First-principles data

ordered Ga0.5Al0.5As [Cm] by GGA-PBEsol => min. Ga–1NN distance 2.464 Å, distance from gallium to the furthest atom in its first coordination sphere 2.468 Å
AgGaO4Zn2 [P2/m] by GGA-PBEsol => min. Ga–1NN distance 1.981 Å, distance from gallium to the furthest atom in its first coordination sphere 2.041 Å
ordered In0.75Ga0.125Al0.125N [Pm] by GGA-PBE => min. Ga–1NN distance 1.944 Å, distance from gallium to the furthest atom in its first coordination sphere 2.141 Å
In2Ga3AlN6 [Cm] by GGA-PBEsol => min. Ga–1NN distance 1.930 Å, distance from gallium to the furthest atom in its first coordination sphere 2.014 Å